Computed values

1. Ga1 In1 Te2 (Pm, no. 6): AMSET without the carriers' screening of phonons (r2SCAN's bands fitted to HSE06's, with spin-orbit coupling) electron mobility at n = 10¹⁹ cm⁻³ and 600 K (AMSET) 92 cm²/(V s)
2. Sn2GeTe3 (P31): AMSET without the carriers' screening of phonons (r2SCAN's bands fitted to HSE06's, with spin-orbit coupling) electron mobility at n = 10¹⁹ cm⁻³ and 600 K (AMSET) 175 cm²/(V s)